[DFT (PBE)] LiSbSeTe (P3m1): lowest optical phonon at the zone centre (negative if imaginary) = 58.49 cm⁻¹
[SevenNet-l3i5 (machine-learned potential)] NiCu6Al (R-3m): lowest optical phonon at the zone centre (negative if imaginary) = 78.55 cm⁻¹
[DFT (PBE)] MoReS4, free-standing 2D crystal, uniaxial strain εxx = +1%, x ∥ shortest lattice vector: lowest optical phonon at the zone centre (negative if imaginary) = 104.3 cm⁻¹
[DFT (PBEsol)] Ca2ZrTiO6 (P4/mmm): lowest optical phonon at the zone centre (negative if imaginary) = -216.8 cm⁻¹
[MACE-MPA-0 (machine-learned potential)] Zr2CoAuSn2 (R3m): lowest optical phonon at the zone centre (negative if imaginary) = 84.12 cm⁻¹
[DFT (PBE)] Nb3Mo (Fm-3m): lowest optical phonon at the zone centre (negative if imaginary) = 185.1 cm⁻¹
[PET-OMAD-S (machine-learned potential)] tetragonal ZrOS (P4/nmm): lowest optical phonon at the zone centre (negative if imaginary) = 163.2 cm⁻¹
[DFT (PBE)] B2 RuAl (Pm-3m), +2.4% uniaxial strain along [001]: lowest optical phonon at the zone centre (negative if imaginary) = 300.9 cm⁻¹
[MACE-MPA-0 (machine-learned potential)] Ce3Ga (Pm-3m): lowest optical phonon at the zone centre (negative if imaginary) = 39.56 cm⁻¹
[SevenNet-l3i5 (machine-learned potential)] NiTa2 (Fm-3m): lowest optical phonon at the zone centre (negative if imaginary) = 138.8 cm⁻¹
[PET-MAD-S 1.6 (machine-learned potential)] Li2MgPb (Fm-3m): lowest optical phonon at the zone centre (negative if imaginary) = 129.5 cm⁻¹
[DFT (PBE)] LaZnPO (P4/nmm): lowest optical phonon at the zone centre (negative if imaginary) = 59.38 cm⁻¹
[DFT (PBEsol)] ScGaN2 (R-3m), under biaxial strain of +0.5% in the (0001) plane: lowest optical phonon at the zone centre (negative if imaginary) = 134.3 cm⁻¹, mean electronic relative permittivity = 9.025
[DFT (PBEsol)] BaSrHfTiO6 (F-43m), (001)-plane biaxial strain: -2.25%, cell clamped out of plane: lowest optical phonon at the zone centre (negative if imaginary) = -126.2 cm⁻¹, mean electronic relative permittivity = 5.361, long-wavelength refractive index (mean over directions) = 2.315, birefringence (extraordinary less ordinary index) = -0.016
[r2SCAN meta-GGA] D019 Ti3Ga (P63/mmc), under biaxial strain of +1.5% in the (0001) plane: lowest optical phonon at the zone centre (negative if imaginary) = 137.6 cm⁻¹
[MACE-MPA-0 (machine-learned potential)] CaCd3Zn2O6 (P3m1): lowest optical phonon at the zone centre (negative if imaginary) = 15.93 cm⁻¹
[PET-OMat-S+D3(BJ) (machine-learned potential)] TaNb2AsO10 (Amm2): lowest optical phonon at the zone centre (negative if imaginary) = 54.07 cm⁻¹
[SevenNet-0+D3(BJ) (machine-learned potential)] InGaSSe (P-6m2), uniaxial strain ε = -1% along [0001]: lowest optical phonon at the zone centre (negative if imaginary) = 19.31 cm⁻¹
[EAM (force field)] CoPtFe2 (Pmmm): lowest optical phonon at the zone centre (negative if imaginary) = 87.00 cm⁻¹
[PET-OMAD-S (machine-learned potential)] L12 Ag3Mg: lowest optical phonon at the zone centre (negative if imaginary) = 107.8 cm⁻¹
[MACE-MPA-0 (machine-learned potential)] rutile-type PdF2 (P42/mnm): lowest optical phonon at the zone centre (negative if imaginary) = 69.08 cm⁻¹
[DFT-LDA] GaInAsBi (P3m1), with the lattice vectors of GaInAsSb: lowest optical phonon at the zone centre (negative if imaginary) = 26.36 cm⁻¹
[DFT (PBEsol)] Pb3Zr2O7 (I4/mmm): lowest optical phonon at the zone centre (negative if imaginary) = -112.6 cm⁻¹
[PET-OMAD-S (machine-learned potential)] Mo3AlC2 MAX phase: lowest optical phonon at the zone centre (negative if imaginary) = 55.42 cm⁻¹
[DFT (PBEsol)] Na2O (Pn-3m): lowest optical phonon at the zone centre (negative if imaginary) = -30.37 cm⁻¹
[DFT (PBEsol)] Li4BN2Cl (P4/mmm): lowest optical phonon at the zone centre (negative if imaginary) = 163.1 cm⁻¹, mean electronic relative permittivity = 2.506, long-wavelength refractive index (mean over directions) = 1.583, birefringence (extraordinary less ordinary index) = -0.118
[optB88-vdW] MoPb2 (P6222): lowest optical phonon at the zone centre (negative if imaginary) = 42.65 cm⁻¹
[PET-OMat-S (machine-learned potential)] TiTaAl2 (P4/mmm): lowest optical phonon at the zone centre (negative if imaginary) = 128.1 cm⁻¹
[MACE-MPA-0 (machine-learned potential)] MgI2, free-standing 2D crystal, uniaxial ΔL/L0 = +0.8% along the in-plane direction orthogonal to a shortest lattice vector: lowest optical phonon at the zone centre (negative if imaginary) = 58.30 cm⁻¹
[MACE-MPA-0 (machine-learned potential)] Hf3TiGe4 (Cmmm): lowest optical phonon at the zone centre (negative if imaginary) = 67.48 cm⁻¹
[PET-MAD-S 1.6+D3(BJ) (machine-learned potential)] B4N3P (P-6m2): lowest optical phonon at the zone centre (negative if imaginary) = -494.9 cm⁻¹
[SevenNet-l3i5+D3(BJ) (machine-learned potential)] PbGeO4 (Cmmm): lowest optical phonon at the zone centre (negative if imaginary) = 73.26 cm⁻¹